MgIrLi₂ [No. 123] / r²SCAN (remark: without LO-TO splitting) / highest zone-center phonon frequency: 454 cm⁻¹
ordered PbZr₀.₅Ti₀.₅O₃ [No. 25] / GGA-PBEsol (remark: without LO-TO splitting) / highest zone-center phonon frequency: 714 cm⁻¹
C₁₅H₁₀O₂ [No. 2] / r²SCAN+D3(BJ) (remark: without LO-TO splitting) / highest zone-center phonon frequency: 3231 cm⁻¹
Ti₄WC₂N₃ [No. 160] / PET-OMat-S (machine-learned potential) (remark: without LO-TO splitting) / highest zone-center phonon frequency: 680 cm⁻¹
RuNiPtIn [No. 216] / MACE-MPA-0 (machine-learned potential) (remark: without LO-TO splitting) / highest zone-center phonon frequency: 180 cm⁻¹
HfZr3Sn2As2 [P3m1] / GGA-PBEsol (remark: without LO-TO splitting) / highest zone-center phonon frequency: 271 cm⁻¹
TiPdSi [No. 186] / GGA-PBEsol (remark: without LO-TO splitting) / highest zone-center phonon frequency: 345 cm⁻¹
U2Cu2In [P4/mbm] / MACE-MPA-0 (machine-learned potential) (remark: not the ground state; without LO-TO splitting) / highest zone-center phonon frequency: 209 cm⁻¹